Calculated properties

HfNbO₄ [I4̄m2, no. 119], (100) surface plane, 4.0 Å thick film; PET-OMAD-S (machine-learned potential); γ_surf 0.84 J m-2
Au3Zn [Pm-3m], (111) surface, 4.6 Å film; LDA (remark: doubtful: it includes the strain energy of another functional's geometry); γ_surf 1.31 J m-2
ZrTa [Cmmm, no. 65], (010) surface plane, 9.5 Å thick film; EAM (force field); γ_surf 1.59 J m-2
rutile WO2 [P42/mnm], (100) surface, 12.5 Å film; GGA-PBEsol (remark: doubtful: it includes the strain energy of another functional's geometry); γ_surf 1.72 J m-2
Ti4CN3 [P4/mmm], (110) surface, 10.6 Å film; PET-OMat-S (machine-learned potential); γ_surf 1.19 J m-2
NaMgF₃ (sodium magnesium fluoride) [Pnma, no. 62], (001) surface plane, 5.3 Å thick film; GGA-PBEsol; γ_surf 0.63 J m-2
Ga2AlP3 [P3m1], (11-20) surface, 3.9 Å film; GGA-PBEsol; γ_surf 0.74 J m-2
Al3B2P5 [Imm2], (100) surface, 3.6 Å film; GGA-PBEsol (remark: doubtful: it includes the strain energy of another functional's geometry); γ_surf 0.79 J m-2
ilmenite-type potassium metaantimonate, (112̄0) surface plane, 8.2 Å thick film; r²SCAN (remark: doubtful: it includes the strain energy of another functional's geometry); γ_surf 0.77 J m-2
TiTaCN [R3m, no. 160], (112̄0) surface plane, 4.6 Å thick film; SevenNet-0 (machine-learned potential); γ_surf 2.63 J m-2
Ga₃As₂Bi [I4̄m2, no. 119], (100) surface plane, 8.5 Å thick film; LDA (remark: doubtful: it includes the strain energy of another functional's geometry); γ_surf 0.62 J m-2
Mg₃Cd [P6₃/mmc, no. 194], (101̄1) surface plane, 11.0 Å thick film; LDA (VWN) (remark: doubtful: it includes the strain energy of another functional's geometry); γ_surf 0.89 J m-2
Zn₂SSe [P3m1, no. 156], (112̄0) surface plane, 5.9 Å thick film; PET-OMAD-S (machine-learned potential); γ_surf 0.41 J m-2
Cd2HgS2Se [P3m1], (11-20) surface, 6.4 Å film; BLYP (remark: doubtful: it includes the strain energy of another functional's geometry); γ_surf 0.29 J m-2
wurtzite copper(I) chloride [P6₃mc, no. 186], (112̄0) surface plane, 5.7 Å thick film; PET-OMAD-S+D3(BJ) (machine-learned potential); γ_surf 0.24 J m-2
RbNaF₂ [P4/mmm, no. 123], (110) surface plane, 7.9 Å thick film; r²SCAN; γ_surf 0.05 J m-2
TiAlO₃ [R3c, no. 161], (112̄0) surface plane, 9.9 Å thick film; MACE-MPA-0 (machine-learned potential); γ_surf 1.20 J m-2
BaAl₄ [I4/mmm, no. 139], (100) surface plane, 9.0 Å thick film; PET-OMAD-S (machine-learned potential); γ_surf 0.79 J m-2
BiSb [P2/m], (001) surface, 12.8 Å film; GGA-PBEsol; γ_surf 0.30 J m-2
NbNiSi [F4̄3m, no. 216], (110) surface plane, 7.9 Å thick film; GGA-PBEsol; γ_surf 2.04 J m-2
TiHf₂NbC₄ [C2/m, no. 12], (010) surface plane, 4.8 Å thick film; PET-MAD-S 1.6 (machine-learned potential); γ_surf 3.90 J m-2
TiMoN2 [P-3m1], (10-10) surface, 7.4 Å film; GGA-PBE; γ_surf 1.96 J m-2
AuCu3-type ScIn₃ [Pm3̄m, no. 221], (111) surface plane, 5.1 Å thick film; GGA-PBEsol; γ_surf 0.84 J m-2
SbPO₄ (antimony phosphate) [P2₁/m, no. 11], (010) surface plane, 18.2 Å thick film; PBE+D3 (remark: doubtful: it includes the strain energy of another functional's geometry); γ_surf 0.40 J m-2
Na₂Pt [P6₃/mmc, no. 194], (101̄0) surface plane, 8.5 Å thick film; PET-OMat-S (machine-learned potential); γ_surf 0.38 J m-2
orthorhombic NiGe [Pnma], (001) surface, 11.5 Å film; BLYP (remark: doubtful: it includes the strain energy of another functional's geometry); γ_surf 0.97 J m-2
chalcopyrite-type CuPN₂, (110) surface plane, 6.2 Å thick film; PBE+D3(BJ) (remark: doubtful: it includes the strain energy of another functional's geometry); γ_surf 1.92 J m-2
scheelite SrWO4 [I41/a], (001) surface, 5.9 Å film; LDA; γ_surf 0.63 J m-2
GeO₂ (germanium dioxide) [I4₁/amd, no. 141], (001) surface plane, 9.1 Å thick film; PBE+D3; γ_surf 1.96 J m-2
zinc-blende aluminum phosphide [F4̄3m, no. 216], (110) surface plane, 7.7 Å thick film; PBE+D3 (remark: doubtful: it includes the strain energy of another functional's geometry); γ_surf 1.15 J m-2
Ga₂PSb [P3m1, no. 156], (112̄0) surface plane, 4.1 Å thick film; MACE-MPA-0 (machine-learned potential); γ_surf 0.37 J m-2
Na₄IrO₄ [I4/m, no. 87], (001) surface plane, 9.4 Å thick film; GGA-PBEsol; γ_surf 0.50 J m-2